DFT results

With r2SCAN, we obtain for hexagonal Y$_2$ReTc$_3$ (P6$_3$/mmc) a net magnetization of 0.0 μ_B/atom.

Calculations on monoclinic SrHg$_3$Bi (Cm) with r2SCAN yield a net magnetization of 0.0 μ_B/atom.

Calculations on orthorhombic Rb$_2$Po$_2$O$_5$ (Imm2) with r2SCAN yield a net magnetization of 0.0 μ_B/atom.

With r2SCAN, we obtain for tetragonal lithium hydrosulfide (P4/nmm) a net magnetization of 0.0 μ_B/atom.

Calculations on Th2O2NF (P-4m2) with HSE06 yield a net magnetization of 0.0 μ_B/atom.

With r2SCAN, we obtain for orthorhombic tantalum oxyphosphate (Pna2$_1$) a net magnetization of 0.0 μ_B/atom.

Calculations on cubic Fe$_3$GaH (Pm-3m) with r2SCAN yield a net magnetization of 1.5 μ_B/atom.

With r2SCAN+rVV10, we obtain for Li2B4O7 (P-1) a net magnetization of 0.0 μ_B/atom.

With HSE06, we obtain for cubic SrF2 (Fm-3m) a net magnetization of 0.0 μ_B/atom.

Calculations on trigonal Ru$_3$Os$_9$B$_{14}$H$_2$ (P3m1) with r2SCAN yield a net magnetization of 0.0 μ_B/atom.

Calculations on rhombohedral Sr$_2$Re$_2$O$_3$N$_3$ (R-3m) with r2SCAN yield a net magnetization of 0.0 μ_B/atom.

With r2SCAN+U, we obtain for rhombohedral lanthanum cobaltite a net magnetization of 0.0 μ_B/atom. Measurements on LaCoO3 (perovskite, pseudocubic) find a saturation moment per atom of 0.7 μB (10 K, per Co, at 25 kOe in plane; epitaxial film, tensile-strained on SrTiO3/Si(100), SQUID magnetometry).

With r2SCAN+rVV10, we obtain for monoclinic W$_2$O$_3$SBr$_4$ (Cm) a net magnetization of 0.0 μ_B/atom.

With r2SCAN+U, we obtain for tetragonal NaBaCo$_2$O$_4$ (I-4) a net magnetization of 0.1 μ_B/atom.

Calculations on orthorhombic sodium zinc antimonide (Pnma) with r2SCAN yield a net magnetization of 0.0 μ_B/atom.

With r2SCAN+rVV10, we obtain for orthorhombic Sr$_3$Sc$_2$O$_5$I$_2$ (Cmcm) a net magnetization of 0.0 μ_B/atom.

Calculations on tetragonal NaLiBe$_2$F$_6$ (P4$_3$2$_1$2) with r2SCAN yield a net magnetization of 0.0 μ_B/atom.

With r2SCAN, we obtain for cubic Sc$_2$Ir$_6$P (Fm-3m) a net magnetization of 0.0 μ_B/atom.

With r2SCAN, we obtain for cubic Er$_7$Tl (Fm-3m) (remark: 4f moments left out) a net magnetization of 0.0 μ_B/atom.

With r2SCAN, we obtain for tetragonal Sc$_2$Rh$_5$GeB$_2$ (P4/mbm) a net magnetization of 0.0 μ_B/atom.

Calculations on beta-HgS (F-43m) with r2SCAN+rVV10 yield a net magnetization of 0.0 μ_B/atom.

Calculations on Li2PtAu (I4/mmm) with r2SCAN+rVV10 yield a net magnetization of 0.0 μ_B/atom.

With PBEsol, we obtain for tetragonal PtCuBe$_2$ (P4/mmm) a net magnetization of 0.0 μ_B/atom.

Calculations on monoclinic Li$_2$VO$_2$N (C2/m) with r2SCAN+rVV10 yield a net magnetization of 0.0 μ_B/atom.

Calculations on tetragonal mercury indium selenide (I-42m) with r2SCAN yield a net magnetization of 0.0 μ_B/atom.

With r2SCAN+rVV10, we obtain for trigonal In$_2$HfCl$_6$ (P-3m1) a net magnetization of 0.0 μ_B/atom.

With r2SCAN, we obtain for huntite-type holmium aluminum borate (remark: 4f moments left out) a net magnetization of 0.0 μ_B/atom.

With r2SCAN+rVV10, we obtain for tetragonal SrIrN (P4/mmm) a net magnetization of 0.0 μ_B/atom.

Calculations on rhombohedral Pb$_2$HoBiO$_6$ (R3) with r2SCAN (remark: 4f moments left out) yield a net magnetization of 0.0 μ_B/atom.

With r2SCAN+D4, we obtain for tetragonal TeCl$_2$F$_2$ (P-42$_1$m) a net magnetization of 0.0 μ_B/atom.

With rev-vdW-DF2, we obtain for monoclinic ordered GeI$_{0.5}$Cl$_{3.5}$ (Cm) a net magnetization of 0.0 μ_B/atom.

With r2SCAN+D4, we obtain for Li2TiS3 (C2/m) a net magnetization of 0.0 μ_B/atom.